According to DFT (LDA), a neutral Ga vacancy (site 2 of 3) in In4Ga3AlP8 (Pm) (32-atom cell) (remark: doubtful) has a net spin magnetic moment per cell of 0.000 μB and a largest atomic spin magnetic moment of 0.000 μB.

At the PBEsol+D3(BJ) level, Hg substituting for In (HgIn) (4-fold site) in ordered In1.5Al0.5Se3 (Cm, no. 8) (sublattice concentration 1/12) (remark: doubtful: the moment doesn't fit the electron count, so bands are partly filled on this k-mesh) shows a net spin magnetic moment per cell of 0.815 μB and a largest atomic spin magnetic moment of 0.113 μB.

According to hybrid DFT (HSE06), Fe substituting for Ru (FeRu) in Ru2Co (P-3m1, no. 164) (sublattice concentration 1/18) (remark: doubtful) has a net spin magnetic moment per cell of 34.04 μB.

According to vdW-DF-cx, Ag substituting for Sn (AgSn) in 4H-tin disulfide (sublattice concentration 1/8) (remark: doubtful) has a net spin magnetic moment per cell of 0.386 μB and a largest atomic spin magnetic moment of 0.051 μB.

At the DFT (LDA) level, a neutral Ba vacancy defect (VBa) (next to 4 Se and 2 Te) in ordered BaSe0.5Te0.5 (P4/mmm, no. 123) (cell size N_atoms = 32) (remark: doubtful: the moment doesn't fit the electron count, so bands are partly filled on this k-mesh) shows a net spin magnetic moment per cell of 1.764 μB and a largest atomic spin magnetic moment of 0.252 μB.

According to DFT (LDA), a neutral B vacancy defect (VB) (site 1 of 2) in Ga4B2As5Sb (P3m1, no. 156) (cell size N_atoms = 36) has a net spin magnetic moment per cell of 0.972 μB and a largest atomic spin magnetic moment of 0.070 μB.

According to DFT (r2SCAN), neutral H in an interstitial position (H(i)) in r-boron nitride (cell size N_atoms = 50) has a net spin magnetic moment per cell of 1 μB and a largest atomic spin magnetic moment of 0.050 μB.

According to PBEsol+SOC, Ir substituting for Sr in tetragonal SrHfO3 (I4/mcm) (1 in 6) (remark: doubtful: the moment doesn't fit the electron count, so bands are partly filled on this k-mesh) has a net spin magnetic moment per cell of 2.554 μB, a largest atomic spin magnetic moment of 1.925 μB and a maximum absolute local orbital moment of 1.005 μB.

According to DFT-PBEsol, Co substituting for Mo (CoMo) in wolframite-type nickel molybdate (sublattice concentration 1/4) has a net spin magnetic moment per cell of 6.915 μB and a largest atomic spin magnetic moment of 1.062 μB.

At the r²SCAN+D3(BJ)-ATM level, As substituting for Si (AsSi) in zinc metasilicate (Ibam, no. 72) (sublattice concentration 1/8) shows a net spin magnetic moment per cell of 1 μB and a largest atomic spin magnetic moment of 0.206 μB.

According to r²SCAN+rVV10, Co substituting for Hg (CoHg) in velikite (Cu2HgSnS4) (sublattice concentration 1/4) has a net spin magnetic moment per cell of 3 μB and a largest atomic spin magnetic moment of 2.319 μB.

According to DFT-PBEsol, Ru substituting for Sn (RuSn) in Cu3Au-type Pt3Sn (sublattice concentration 1/8) (remark: doubtful) has a net spin magnetic moment per cell of 4.37 μB.